Compound; Symmetry; Case; Functional; Remark; Result
a regular Si atom (as a self-trapping site) near the interface of SiO2 on Si3N4; -; 5.4 Å into the amorphous Si3N4 from interface 1, at a site bonded to 4 N; HISS; "one site in one model; the carrier is trapped on other atoms nearby; not converged with the cell's size; the same calculation in HSE06 missed its lab check"; effective correlation energy U (charge -1) 0.84 eV
C; Fd-3m; vacancy of C next to a vacancy of C, net spin 1 μB at charge +1 and 2 μB at charge 0; DD-r²SCAN; the spin is unsure; "transition level above valence band (+1/0) 0.88 eV; transition level below conduction band (+1/0) 4.71 eV"
Al substituting for Si at the coincidence interface of tetragonal WSi2(110) with Si-terminated 3C-SiC(111); -; one impurity atom per 0.71 nm², near-coincidence match of 4:9 surface cells, in-plane rotation 0.2°, misfit accommodated by straining SiC -1.7% and -2.5%; r2SCAN meta-GGA; "not checked against measurements; an idealized interface, with no sites tried inside the SiC; includes a transfer of charge that parted faces wouldn't have"; free-surface segregation energy from a substitutional site in bulk WSi2 (negative if bound) (solute on the SiC fracture surface) 0.12 eV
amorphous In-Ga-Zn oxide (In:Ga:Zn = 3:2:1); -; "O atom (bonded to 2 In and 2 Zn; 3.30 Å from the defect) at interstitial H (charge -1; as a hydroxyl; nearest metals In at 2.6 Å, Zn at 2.6 Å, In at 2.7 Å, Ga at 2.8 Å and Ga at 3.0 Å)"; r2SCAN meta-GGA; "not checked against measurements; a learned potential made the glass; it may ionize in a larger cell; metals trap two of the electrons, and in HSE06 such forms are almost never as stable as charge +1; without the cell's charged background, about 0.2 eV higher per unit of positive charge; with the core hole its sign may differ"; "initial-state O 1s binding-energy shift (relative to its element's mean in the defect-free film) -0.55 eV; initial-state O 1s binding-energy shift (relative to the same atom without the defect) -0.23 eV"
TiAl3; I4/mmm; K on Ti's site; r2SCAN meta-GGA; -; "Bader charge of K 0.45 e; magnetic moment of K 0 μB; relaxation volume 20.3 Å³; shortest K-Al distance 2.82 Å"
wurtzite AlN; P63mc; Si substitutional on Al complexed with a Ti substitutional on Al (SiAl–TiAl), charge +1, spin 1/2, about C1 symmetry, nucleus: Al with 4 N at 1.88 to 1.89 Å, 3.14 Å from the atom with the most spin; PBEsol on HSE06 geometries; the isotropic part lacks core polarization; "isotropic ²⁷Al hyperfine coupling a 10.8 MHz; axial ²⁷Al hyperfine coupling b (A∥ = a + 2b) 0.86 MHz"
reaction IrCp(CO)2* → Ir(CO)2* + (Cp)* on Ir(111) precovered with 5.6 CO per nm²; -; surface cell area 1.61 nm²; optB88-vdW//rev-vdW-DF2; "the same calculation in rev-vdW-DF2 missed its lab check on clean surfaces' barriers; an adsorbate's ring lies on the surface, and has nearly left its metal"; activation barrier from the adsorbed reactant 0.53 eV
orthorhombic Sb2Se3; Pnma; interstitial F; HSE06 hybrid DFT; "a lower state may be missing; this method missed its lab check"; "transition level above valence band (+1/-1) 0.46 eV; transition level below conduction band (+1/-1) 0.98 eV"
a single P adatom on monolayer MoSe2; -; -; transition-state theory on r²SCAN+rVV10; this method missed its lab check on barriers; "rate per path of hopping in the easiest direction (25 °C) 6500 s⁻¹; rate per path of hopping in the easiest direction (100 °C) 300000 s⁻¹; rate per path of hopping in the easiest direction (250 °C) 2.3e+07 s⁻¹; rate per path of hopping in the easiest direction (400 °C) 2.6e+08 s⁻¹"
amorphous As2Se3; -; reaction Se-Se + H2O → Se-OH + H-Se of one molecule with one Se-Se bond, at one 2.31 Å bond picked as typical, with the attacked Se bonded to 1 Se and 1 As, and the leaving Se to 1 Se and 1 As at an angle of 103° to the bond, at the transition state; r²SCAN+rVV10; "a learned potential made the glass; other bonds change too"; "Bader charge of the attacked Se 0.21 e; Bader charge of the leaving Se -0.38 e; Bader charge of the molecule's O -1.08 e; Bader charge of the transferred H 0.29 e"
dimerized Ge(100)-(2×1) with one terminal Ge-H bond per dimer atom; -; "etch step (*Ge)2Ge(OH)2 + HF(g) → (*Ge)GeF(OH)2 + *GeH (HF breaking the Ge-Ge back bond; once the site has reacted with 1 H2O), 1.28 nm² surface cell"; RPBE//r²SCAN+rVV10; r2SCAN+rVV10 missed its lab check on barriers; "activation barrier (from the adsorbed state) 1.80 eV; transition-state energy (relative to the separated reactants) 1.60 eV; reverse barrier 1.34 eV"
amorphous form of In2O3; -; "O atom (bonded to 4 In; 3.46 Å from the defect) at an O vacancy holding one H (charge +1; as H on metal; the missing O was bonded to 3 In; nearest metals In at 2.1 Å, In at 2.2 Å, In at 2.3 Å, In at 3.1 Å and In at 3.2 Å)"; LAK on r²SCAN geometries; "such values missed their lab check; a learned potential made the glass"; quadrupole coupling C_Q of ¹⁷O -2.53 MHz
a-In–Ga–Zn–O with cation ratio In:Ga:Zn = 4:1:1; -; "In atom (bonded to 5 O; to 6 O without the defect; 2.43 Å from the defect) at an O vacancy (charge 0; the missing O was bonded to 2 In, 1 Ga and 1 Zn; nearest metals Zn at 1.7 Å, Ga at 1.7 Å, In at 2.4 Å, In at 2.4 Å and Ga at 3.3 Å)"; r2SCAN meta-GGA; "such values missed their lab check, which had only other elements; a learned potential made the glass"; "quadrupole coupling C_Q of ¹¹⁵In 170 MHz; field-gradient asymmetry η 0.81"
hexagonal TaSi2; P6222; vacancy-mediated migration of Ca, substitutional on the Si site, paired with a Si vacancy, chemical potentials limited by the elemental phases or spontaneous vacancy formation, competing compounds neglected; PBEsol on r²SCAN geometries; "the same calculation in r2SCAN missed its lab check; diffusion in real samples may be far faster"; "activation energy of diffusion with equilibrium vacancies (Ta-rich) 2.07 eV; activation energy of diffusion with equilibrium vacancies (Si-rich) 2.95 eV"
dimerized Si(100)-(2×1) with one terminal Si-H bond per dimer atom; -; "etch step (*Si)2(*SiH)SiH + H(g) → (*Si)2SiH2 + *SiH (H• breaking the Si-Si dimer bond; doped with P; P in place of a subsurface Si, two bonds from the site), 1.18 nm² surface cell"; HSE06-D3(BJ)//r²SCAN+rVV10; "for very heavy doping, and the dopant's effect is uncertain by about 0.1 eV; its k-points omit Γ, so the gap may be too wide"; calculated gap of the thin slab with its surface states (with the products adsorbed) 1.41 eV
hydrogen interstitial (H_i) in a-In-Ga-Zn-O with In:Ga:Zn = 3:1:2; -; EF − E_CBM = 0, Δμ = 0 with respect to ½H2; HISS; "a learned potential made the glass; not checked against measurements"; standard deviation over samples of the formation energy at the most stable site (charge +1) 0.12 eV